First-principles data

According to TASK, rhombohedral ZnCd3S3Te (space group R3m) has a hole effective mass (harmonic mean over directions) of 0.425 m0. According to DFT-PBEsol, monoclinic ZrHfPbCaO6 (space group Cm) has a hole effective mass (harmonic mean over directions) of 1.750 m0 and a maximum phonon frequency at Γ (simulation cell) of 779.2 cm-1. At the DFT-PBEsol level, cubic SnZn4GeO8 (space group F-43m) (remark: doubtful) shows a hole effective mass (harmonic mean over directions) of 2.264 m0. According to DFT-PBEsol, triclinic Mg2SiGePSb3 (space group P1) has a hole effective mass (harmonic mean over directions) of 0.175 m0, a shear modulus (VRH average) of 20.35 GPa, an E_Hill of 53.72 GPa, a maximum phonon frequency at Γ (simulation cell) of 428.6 cm-1, an excess enthalpy over a mechanical mixture of C2 Mg2Si2PSb3 and C2 Mg2Ge2PSb3 of -0.775 meV per atom and a ν_H of 0.320. At the r2SCAN+D3(BJ) level, Al4Se3S3 (space group Cm) (remark: doubtful) shows a hole effective mass (harmonic mean over directions) of 0.681 m0. According to DFT-PBEsol, K2GeCl6 (space group I4/m) (remark: doubtful) has a hole effective mass (harmonic mean over directions) of 1.979 m0. According to DFT-PBEsol, orthorhombic Ga2InIr3Hf3Mg3 (space group Imm2) (remark: doubtful) has a hole effective mass (harmonic mean over directions) of 0.560 m0. At the mBEEF level, RbCsAuBi (space group Ama2) (remark: doubtful) shows a hole effective mass (harmonic mean over directions) of 1.451 m0. According to TASK, KRbBi2S4 (space group C2) has a hole effective mass (harmonic mean over directions) of 2.441 m0. At the DFT (LDA) level, rhombohedral Al2Ca3S6 (space group R3) shows a hole effective mass (harmonic mean over directions) of 3.556 m0. At the DFT-PBEsol level, monoclinic Cd3ZnSSe2Te (space group Cm) shows a hole effective mass (harmonic mean over directions) of 0.157 m0, a shear modulus (VRH average) of 17.65 GPa, an E_Hill of 47.67 GPa, a maximum phonon frequency at Γ (simulation cell) of 266.0 cm-1, an excess enthalpy over a mechanical mixture of Cm Zn4SSe2Te and Cm Cd4SSe2Te of 13.18 meV per atom and a ν_H of 0.350. According to TASK, tetragonal In2S2Se (space group I4_1md) (remark: doubtful) has a hole effective mass (harmonic mean over directions) of 1.210 m0. According to AM05, monoclinic Ca6SeTe2S3 (space group C2) has a hole effective mass (harmonic mean over directions) of 0.399 m0. At the DFT-r2SCAN level, rhombohedral Ga2Bi2SrO7 (space group R32) (remark: doubtful) shows a hole effective mass (harmonic mean over directions) of 3.124 m0. According to HLE17, monoclinic Al2InScN4 (space group C2/m) has a hole effective mass (harmonic mean over directions) of 0.550 m0. According to DFT-r2SCAN, NaBaAgSnTe4 (space group I-4) has a hole effective mass (harmonic mean over directions) of 1.096 m0 and a maximum phonon frequency at Γ (simulation cell) of 186.5 cm-1.